Simulation summary

4H-SiC (P63mc), Cl on C's site next to P on C's site, in its lowest form at each charge by DFT-r2SCAN (remark: the pair may not be bound; not checked against measurements) → lowest principal value of the elastic dipole (positive if it expands the crystal) (charge +1, Fermi level at the valence band top) 33.7 eV, middle principal value of the elastic dipole (positive if it expands the crystal) (charge +1, Fermi level at the valence band top) 34.2 eV, highest principal value of the elastic dipole (positive if it expands the crystal) (charge +1, Fermi level at the valence band top) 40.0 eV
theta-tantalum nitride, Pd-vacancy pair (Pd_Ta–V_Ta), in the lowest form on its migration path by RPBE (remark: a rival form or path lies close; not checked against measurements) → lowest principal value of the elastic dipole (positive if it expands the crystal) -19.7 eV, middle principal value of the elastic dipole (positive if it expands the crystal) 2.7 eV, highest principal value of the elastic dipole (positive if it expands the crystal) 3.1 eV
rutile tin dioxide (P4₂/mnm), F-Zn pair (F_O–Zn_Sn), in its lowest form at each charge by DD-r2SCAN (remark: the supercell may bias an open shell's anisotropy; not checked against measurements) → lowest principal value of the elastic dipole (positive if it expands the crystal) (charge 0) -5.4 eV, middle principal value of the elastic dipole (positive if it expands the crystal) (charge 0) 1.7 eV, highest principal value of the elastic dipole (positive if it expands the crystal) (charge 0) 12.0 eV
ordered Hf₀.₅Zr₀.₅O₂ (Pc), Sr-Ti pair (Sr_Hf–Ti_Hf), an ordered alloy, in its lowest form at each charge by DFT-r2SCAN (remark: not checked against measurements) → lowest principal value of the elastic dipole (positive if it expands the crystal) (charge -2, Fermi level at the valence band top) 11.0 eV, middle principal value of the elastic dipole (positive if it expands the crystal) (charge -2, Fermi level at the valence band top) 14.8 eV, highest principal value of the elastic dipole (positive if it expands the crystal) (charge -2, Fermi level at the valence band top) 23.2 eV
θ-alumina, Ga-vacancy pair (Ga_Al–V_O), in its lowest form at each charge by DD-r2SCAN (remark: the supercell may bias an open shell's anisotropy; not checked against measurements) → lowest principal value of the elastic dipole (positive if it expands the crystal) (charge -1, Fermi level at the valence band top) -3.8 eV, middle principal value of the elastic dipole (positive if it expands the crystal) (charge -1, Fermi level at the valence band top) 5.6 eV, highest principal value of the elastic dipole (positive if it expands the crystal) (charge -1, Fermi level at the valence band top) 8.2 eV
beta-Si3N4 (P63/m), Al on Si's site next to Si on N's site, in its lowest form at each charge by DFT-HSE06 (remark: the pair may not be bound; not checked against measurements) → lowest principal value of the elastic dipole (positive if it expands the crystal) (charge 0) 13.1 eV, middle principal value of the elastic dipole (positive if it expands the crystal) (charge 0) 35.9 eV, highest principal value of the elastic dipole (positive if it expands the crystal) (charge 0) 40.5 eV
zinc-blende AlAs (F-43m), Zn on Al's site, in its lowest form at each charge by DFT-r2SCAN (remark: not checked against measurements) → lowest principal value of the elastic dipole (positive if it expands the crystal) (charge 0) -4.5 eV, middle principal value of the elastic dipole (positive if it expands the crystal) (charge 0) 2.1 eV, highest principal value of the elastic dipole (positive if it expands the crystal) (charge 0) 2.1 eV
zinc-blende indium phosphide (F-43m), P-Sn pair (P_In–Sn_In), in its lowest form at each charge by DD-r2SCAN → lowest principal value of the elastic dipole (positive if it expands the crystal) (charge +1, Fermi level at the valence band top) -7.7 eV, middle principal value of the elastic dipole (positive if it expands the crystal) (charge +1, Fermi level at the valence band top) -7.5 eV, highest principal value of the elastic dipole (positive if it expands the crystal) (charge +1, Fermi level at the valence band top) 2.4 eV
monoclinic HfO2 (P21/c), Ba on Hf's site next to interstitial Cu, in its lowest form at each charge by DD-r2SCAN (remark: not checked against measurements) → lowest principal value of the elastic dipole (positive if it expands the crystal) (charge -3, Fermi level at the valence band top) 29.2 eV, middle principal value of the elastic dipole (positive if it expands the crystal) (charge -3, Fermi level at the valence band top) 38.5 eV, highest principal value of the elastic dipole (positive if it expands the crystal) (charge -3, Fermi level at the valence band top) 59.2 eV
beta-gallium oxide, Be-S pair (Be_Ga–S_O), in its lowest form at each charge by DD-r2SCAN (remark: not checked against measurements) → lowest principal value of the elastic dipole (positive if it expands the crystal) (charge +1, Fermi level at the valence band top) -7.9 eV, middle principal value of the elastic dipole (positive if it expands the crystal) (charge +1, Fermi level at the valence band top) 4.3 eV, highest principal value of the elastic dipole (positive if it expands the crystal) (charge +1, Fermi level at the valence band top) 13.4 eV
boron nitride (BN) (F-43m), Be-Mg pair (Be_B–Mg_B), in its lowest form at each charge by DFT-r2SCAN (remark: not checked against measurements) → lowest principal value of the elastic dipole (positive if it expands the crystal) (charge 0) 24.5 eV, middle principal value of the elastic dipole (positive if it expands the crystal) (charge 0) 30.3 eV, highest principal value of the elastic dipole (positive if it expands the crystal) (charge 0) 35.5 eV
wurtzite ZnO (P63mc), In on Zn's site next to N on O's site, in its lowest form at each charge by DFT-HSE06 (remark: not checked against measurements) → lowest principal value of the elastic dipole (positive if it expands the crystal) (charge 0) 6.5 eV, middle principal value of the elastic dipole (positive if it expands the crystal) (charge 0) 7.1 eV, highest principal value of the elastic dipole (positive if it expands the crystal) (charge 0) 7.1 eV
α-quartz silica (P3₂21), Mg-Na pair (Mg_Si–Naᵢ), in its lowest form at each charge by HSEsol (remark: not checked against measurements) → lowest principal value of the elastic dipole (positive if it expands the crystal) (charge -1, Fermi level at the valence band top) 2.2 eV, middle principal value of the elastic dipole (positive if it expands the crystal) (charge -1, Fermi level at the valence band top) 4.2 eV, highest principal value of the elastic dipole (positive if it expands the crystal) (charge -1, Fermi level at the valence band top) 13.1 eV
hafnon (hafnium silicate), Pd at an interstitial site, in the lowest form on its migration path by DFT-HSE06 (remark: not checked against measurements) → lowest principal value of the elastic dipole (positive if it expands the crystal) (charge +2, Fermi level at the valence band top) 8.7 eV, middle principal value of the elastic dipole (positive if it expands the crystal) (charge +2, Fermi level at the valence band top) 17.0 eV, highest principal value of the elastic dipole (positive if it expands the crystal) (charge +2, Fermi level at the valence band top) 22.6 eV
m-zirconia, C-Si pair (C_O–Si_Zr), in its lowest form at each charge by DD-r2SCAN (remark: the supercell may bias an open shell's anisotropy; not checked against measurements) → lowest principal value of the elastic dipole (positive if it expands the crystal) (charge +3, Fermi level at the valence band top) -5.2 eV, middle principal value of the elastic dipole (positive if it expands the crystal) (charge +3, Fermi level at the valence band top) -1.0 eV, highest principal value of the elastic dipole (positive if it expands the crystal) (charge +3, Fermi level at the valence band top) 6.3 eV
fcc nickel, Mg-vacancy complex (Mg_Ni–V_Ni), in the lowest form on its migration path by RPBE (remark: this method missed its lab check) → lowest principal value of the elastic dipole (positive if it expands the crystal) -1.1 eV, middle principal value of the elastic dipole (positive if it expands the crystal) 2.1 eV, highest principal value of the elastic dipole (positive if it expands the crystal) 3.3 eV